Simulation summary

Formula & System & Method & Remark & Result \\
\hline
β-Si3N4(0001) with 6.0 F and 6.0 NH per nm² & etch step (*N)SiF3 + COF2(g) → *N(COF) + SiF4(g) (COF2 breaking the last Si-N back bond; once the site has reacted with 2 HF), 1.50 nm² cell & transition-state theory on r2SCAN+rVV10 & this method missed its lab check on barriers & log10 of the reaction rate per free site in s⁻¹ from the gas phase at 1 Torr and 25 °C -36.0; log10 of the reaction rate per free site in s⁻¹ from the gas phase at 1 Torr and 250 °C -20.5; log10 of the reaction rate per free site in s⁻¹ from the gas phase at 1 Torr and 600 °C -12.0; log10 of the elementary-step rate constant in s⁻¹ from the adsorbed state at T = 25 °C -31.6; log10 of the elementary-step rate constant in s⁻¹ from the adsorbed state at T = 250 °C -13.5; log10 of the elementary-step rate constant in s⁻¹ from the adsorbed state at T = 600 °C -3.8 \\
amorphous SiO2 with an areal fluorine density of 4.1 atoms/nm² & etch step (*O)3SiF + ClF3(g) → (*O)2SiF2 + *OClF2 (ClF3 breaking the Si-O back bond), at the Si that starts bonded to F at 1.56, O at 1.61, O at 1.62 and O at 1.64 Å, whose 1.64 Å bond breaks, 1.45 nm² cell & transition-state theory on RPBE//r2SCAN+rVV10 & r2SCAN+rVV10 missed its lab check on barriers; a lower path may exist; one patch of a glass that a learned potential made; one site of one small amorphous model; the surface is metastable, as it has a lower form & log10 of the reaction rate per free site in s⁻¹ from the gas phase at 1 Torr and 25 °C -22.4; log10 of the reaction rate per free site in s⁻¹ from the gas phase at 1 Torr and 250 °C -12.5; log10 of the reaction rate per free site in s⁻¹ from the gas phase at 1 Torr and 600 °C -7.1 \\
Ge(111):H (1 H per top Ge) & etch step (*Ge)SiH2Cl + HCl(g) → *GeH + SiH2Cl2(g) (HCl breaking the last Si-Ge back bond), 1.25 nm² cell & transition-state theory on r2SCAN+rVV10 & this method missed its lab check on barriers & log10 of the reaction rate per free site in s⁻¹ from the gas phase at 1 Torr and 25 °C -17.5; log10 of the reaction rate per free site in s⁻¹ from the gas phase at 1 Torr and 250 °C -8.9; log10 of the reaction rate per free site in s⁻¹ from the gas phase at 1 Torr and 600 °C -4.3; log10 of the elementary-step rate constant in s⁻¹ from the adsorbed state at T = 25 °C -11.5; log10 of the elementary-step rate constant in s⁻¹ from the adsorbed state at T = 250 °C -1.7 \\
clean AlN(10-10) & reaction C3H8(g) → CH(CH3)2* + H* (dissociative adsorption; CH(CH3)2 goes to the Al atom and H to the N atom) at two top atoms that face each other across a trough (bare Al and bare N), 1.23 nm² cell & transition-state theory on RPBE//r2SCAN+rVV10 & r2SCAN+rVV10 missed its lab check on barriers & log10 of the reaction rate per free site (s⁻¹) from the gas phase at 1 Torr and 1100 °C -0.9; log10 of the reaction rate per free site (s⁻¹) from the gas phase at 1 Torr and 1350 °C -0.4; log10 of the reaction rate per free site (s⁻¹) from the gas phase at 1 Torr and 1600 °C 0.1 \\
otherwise H-covered 4H-SiC(11-20) & reaction SiH2(g) + CH3* → CH2(SiH3)* (insertion in a surface bond) at a surface Si atom, a neighbouring C bears H, 1.07 nm² cell & transition-state theory on RPBE//r2SCAN+rVV10 & not checked against measurements & log10 of the reaction rate per free site (s⁻¹) from the gas phase at 1 Torr and 1100 °C 0.4; log10 of the reaction rate per free site (s⁻¹) from the gas phase at 1 Torr and 1350 °C 0.9; log10 of the reaction rate per free site (s⁻¹) from the gas phase at 1 Torr and 1600 °C 1.3 \\
OH/H2O-terminated GaN(0001) in a 3:1 ratio over all outermost Ga atoms & reaction O-H* + Si2Cl6 → O-Si(SiCl3)Cl2* + HCl (first ligand exchange; SiCl3 = trichlorosilyl), 1.05 nm² cell & transition-state theory on rev-vdW-DF2//r2SCAN+rVV10 & r2SCAN+rVV10 missed its lab check on barriers; the polar slab has an unscreened field & log10 of the reaction rate per free site in s⁻¹ from the gas at 1 Torr and 100 °C -3.7; log10 of the reaction rate per free site in s⁻¹ from the gas at 1 Torr and 200 °C -3.0; log10 of the reaction rate per free site in s⁻¹ from the gas at 1 Torr and 300 °C -2.6; log10 of the reaction rate per free site in s⁻¹ from the gas at 1 Torr and 400 °C -2.2 \\
hydroxylated β-Ga2O3(010), with 5.8 terminal OH and 5.8 bridging OH per nm² & reaction O-ZnMe* + H2O → O-Zn(OH)* + CH4 (co-reactant's ligand exchange; following O-H* + ZnMe2 → O-ZnMe* + CH4; the grafted Zn is bonded to one O and two OH of the surface), 1.37 nm² cell & transition-state theory on ωB97M-V//r2SCAN+rVV10 & r2SCAN+rVV10 missed its lab check on barriers & log10 of the reaction rate per free site in s⁻¹ from the gas at 1 Torr and 100 °C -4.3; log10 of the reaction rate per free site in s⁻¹ from the gas at 1 Torr and 200 °C -3.1; log10 of the reaction rate per free site in s⁻¹ from the gas at 1 Torr and 300 °C -2.4; log10 of the reaction rate per free site in s⁻¹ from the gas at 1 Torr and 400 °C -1.8; log10 k_ads→TS (k in s⁻¹) at 100 °C -2.1; log10 k_ads→TS (k in s⁻¹) at 200 °C 1.0 \\
amorphous-state AlOF & ligand transfer F* + CCl4 → Cl* + CFCl3, which hands Cl to a top Al atom (originally bonded to 4 F and 2 O), 1.39 nm² cell & transition-state theory on rev-vdW-DF2//r2SCAN+rVV10 & r2SCAN+rVV10 missed its lab check on barriers; a higher saddle may lie on the way; one site of one small amorphous model; the starting site has a lower form; this method's largest rise lies between other states & log10 of the reaction rate per free site (s⁻¹) from the gas at 1 Torr and 150 °C -7.0; log10 of the reaction rate per free site (s⁻¹) from the gas at 1 Torr and 250 °C -5.4; log10 of the reaction rate per free site (s⁻¹) from the gas at 1 Torr and 350 °C -4.2; log10 k_ads→TS (s⁻¹) at 150 °C, adsorbed state as reactant -0.5; log10 k_ads→TS (s⁻¹) at 250 °C, adsorbed state as reactant 2.0; log10 k_ads→TS (s⁻¹) at 350 °C, adsorbed state as reactant 3.6 \\
clean GaAs(001)-c(4×4)β & reaction CCl4(g) → CCl3* + Cl* (dissociative adsorption) at the two atoms of one dimer (bare As and bare As), the dimer is the middle one of its block, 1.28 nm² cell & transition-state theory on HSE06-D3(BJ)//r2SCAN+rVV10 & r2SCAN+rVV10 missed its lab check on barriers; its electronic state is in doubt; the path was followed in a higher electronic state; the saddle may be that of another motion & log10 of the reaction rate per free site in s⁻¹ from the gas at 1 Torr and 400 °C -4.5; log10 of the reaction rate per free site in s⁻¹ from the gas at 1 Torr and 550 °C -3.1; log10 of the reaction rate per free site in s⁻¹ from the gas at 1 Torr and 700 °C -2.0; log10 k_ads→TS (k in s⁻¹) at 400 °C 2.3; log10 k_ads→TS (k in s⁻¹) at 550 °C 4.3; log10 k_ads→TS (k in s⁻¹) at 700 °C 5.7 \\
otherwise H-passivated Si(111) surface & reaction Si3H8(g) → SiH(SiH3)2* + H* (dissociative adsorption) at two neighbouring top atoms (bare Si and bare Si), 1.15 nm² cell & transition-state theory on RPBE//r2SCAN+rVV10 & r2SCAN+rVV10 missed its lab check on barriers; a lower path may exist & log10 of the reaction rate per free site in s⁻¹ from the gas at 1 Torr and 400 °C -1.4; log10 of the reaction rate per free site in s⁻¹ from the gas at 1 Torr and 600 °C -0.8; log10 of the reaction rate per free site in s⁻¹ from the gas at 1 Torr and 800 °C -0.3; log10 of the reaction rate per free site in s⁻¹ from the gas at 1 Torr and 1000 °C 0.0 \\
Si0.5Ge0.5(100) with each Si–Ge dimer capped by OH at Si and H at Ge, alternating sides along the row & etch step (*GeH)(*Si)2Si(OH) + HF(g) → (*GeH)(*Si)2SiF + H2O(g) (HF replacing OH), at the Si that starts bonded to O at 1.66, Si at 2.35, Si at 2.36 and Ge at 2.47 Å, whose 1.66 Å bond breaks, 1.22 nm² cell & transition-state theory on RPBE//r2SCAN+rVV10 & r2SCAN+rVV10 missed its lab check on barriers; one random arrangement of the alloy & log10 of the reaction rate per free site in s⁻¹ from the gas phase at 1 Torr and 25 °C -11.5; log10 of the reaction rate per free site in s⁻¹ from the gas phase at 1 Torr and 250 °C -5.7; log10 of the reaction rate per free site in s⁻¹ from the gas phase at 1 Torr and 600 °C -2.5; log10 of the elementary-step rate constant in s⁻¹ from the adsorbed state at T = 25 °C -6.7; log10 of the elementary-step rate constant in s⁻¹ from the adsorbed state at T = 250 °C 1.3; log10 of the elementary-step rate constant in s⁻¹ from the adsorbed state at T = 600 °C 5.6 \\
bare wurtzite ZnO(10-10) & reaction H2 → H* + H* (dissociative adsorption), 1.34 nm² cell & transition-state theory on HSE06-D3(BJ)//r2SCAN+rVV10 & r2SCAN+rVV10 missed its lab check on barriers & log10 of the reaction rate per free site (s⁻¹) from the gas phase at 1 Torr and 100 °C 3.4; log10 of the reaction rate per free site (s⁻¹) from the gas phase at 1 Torr and 200 °C 3.4; log10 of the reaction rate per free site (s⁻¹) from the gas phase at 1 Torr and 300 °C 3.4; log10 of the reaction rate per free site (s⁻¹) from the gas phase at 1 Torr and 400 °C 3.4; log10 surface reaction rate constant (s⁻¹, from the adsorbed state, 100 °C) 9.8 \\
bare (111)B face of InAs reconstructed with 2×2 periodicity & reaction AsH3(g) → AsH2* + H* (dissociative adsorption) at two atoms of one trimer (bare As and bare As), 1.92 nm² cell & transition-state theory on rev-vdW-DF2//r2SCAN+rVV10 & r2SCAN+rVV10 missed its lab check on barriers & log10 of the reaction rate per free site in s⁻¹ from the gas at 1 Torr and 400 °C -8.1; log10 of the reaction rate per free site in s⁻¹ from the gas at 1 Torr and 550 °C -5.9; log10 of the reaction rate per free site in s⁻¹ from the gas at 1 Torr and 700 °C -4.4; log10 k_ads→TS (k in s⁻¹) at 400 °C 0.2 \\
clean InP (001) 2×4 mixed-dimer structure & reaction As(CH3)3(g) → As(CH3)2* + CH3* (dissociative adsorption; As(CH3)2 goes to the P atom and CH3 to the In atom) at the two atoms of one dimer (bare In and bare P), 2.77 nm² cell & transition-state theory on r2SCAN+rVV10 & this method missed its lab check on barriers & log10 of the reaction rate per free site (s⁻¹) from the gas phase at 1 Torr and 400 °C -6.0; log10 of the reaction rate per free site (s⁻¹) from the gas phase at 1 Torr and 550 °C -4.5; log10 of the reaction rate per free site (s⁻¹) from the gas phase at 1 Torr and 700 °C -3.4; log10 surface reaction rate constant (s⁻¹, from the adsorbed state, 400 °C) -1.3; log10 surface reaction rate constant (s⁻¹, from the adsorbed state, 550 °C) 1.3; log10 surface reaction rate constant (s⁻¹, from the adsorbed state, 700 °C) 3.1 \\
hydrogen-terminated diamond(100) (2×1), a single H on every dimer atom & etch step (*C)CH3 + H(g) → *C• + CH4(g) (H• breaking the last C-C back bond; once the site has reacted with 2 H2), 1.01 nm² cell & transition-state theory on ωB97M-V//r2SCAN+rVV10 with a CCSD(T) cluster correction & this method missed its lab check on barriers; semilocal DFT tends to lower or remove radicals' barriers & log10 of the reaction rate per free site (s⁻¹) from the gas at 1 Torr and 25 °C -4.8; log10 of the reaction rate per free site (s⁻¹) from the gas at 1 Torr and 250 °C -0.3; log10 of the reaction rate per free site (s⁻¹) from the gas at 1 Torr and 600 °C 2.1 \\
hydroxylated monoclinic HfO2(001), with 7.6 bridging OH per nm² & reaction O-AlMe(OiPr)* + H2O → O-Al(OH)(OiPr)* + CH4 (co-reactant's ligand exchange; following O-H* + AlMe2(OiPr) → O-AlMe(OiPr)* + CH4; the grafted Al is bonded to two O and one OH of the surface), 1.06 nm² cell & transition-state theory on HSE06-D3(BJ)//r2SCAN+rVV10 & r2SCAN+rVV10 missed its lab check on barriers; the barrier may be largely the molecule's release from another site & log10 of the reaction rate per free site (s⁻¹) from the gas phase at 1 Torr and 200 °C 0.9; log10 of the reaction rate per free site (s⁻¹) from the gas phase at 1 Torr and 300 °C 1.2; log10 of the reaction rate per free site (s⁻¹) from the gas phase at 1 Torr and 400 °C 1.4; log10 surface reaction rate constant (s⁻¹, from the adsorbed state, 100 °C) -1.1; log10 surface reaction rate constant (s⁻¹, from the adsorbed state, 200 °C) 2.0; log10 surface reaction rate constant (s⁻¹, from the adsorbed state, 300 °C) 4.0 \\